First-principles data

AlB4 in Pnma was studied in DFT-r2SCAN, where its ΔE$_{f}$ equals 0.10 eV per atom.
Within DFT-r2SCAN, TiPt$_{5}$Si in Cm, no. 8 is found to have a ΔE$_{f}$ of -0.69 eV per atom.
Within DFT-r2SCAN, Bi16HgZr15O56 in P1 (no spin) is found to have a ΔE$_{f}$ of -2.46 eV per atom.
Within DFT-r2SCAN, Zr$_{3}$O$_{3}$N$_{2}$ in Cc, no. 9 is found to have a ΔE$_{f}$ of -2.86 eV per atom.
Ta2WC3 in P63/mmc was studied in DFT-r2SCAN, where its ΔE$_{f}$ equals -0.41 eV per atom.
Within DFT-r2SCAN, KBa3Pb3Cl13 in R3 is found to have a ΔE$_{f}$ of -2.13 eV per atom.
Ni$_{5}$Cu$_{6}$Ga in P6$_{3}$, no. 173 was studied in DFT-r2SCAN, where its ΔE$_{f}$ equals -0.06 eV per atom.
ZnGa$_{5}$TiN$_{7}$ in P1, no. 1 was studied in DFT-r2SCAN, where its ΔE$_{f}$ equals -0.74 eV per atom.
Within DFT-HSE06, Al$_{2}$HfO$_{5}$ in Cmcm, no. 63 is found to have a ΔE$_{f}$ of -3.25 eV per atom.
Within DFT-r2SCAN, Ba$_{4}$Mg$_{3}$Al$_{4}$O$_{12}$ in I4/mmm, no. 139 is found to have a ΔE$_{f}$ of -2.87 eV per atom.
Within r2SCAN+rVV10, ordered In$_{0.875}$Al$_{0.125}$As in C2, no. 5 is found to have a ΔE$_{f}$ of -0.39 eV per atom.
Within DFT-r2SCAN, Nb$_{2}$ZnGa$_{5}$ in P$\bar{4}$m2, no. 115 (without spin polarization) is found to have a ΔE$_{f}$ of -0.34 eV per atom.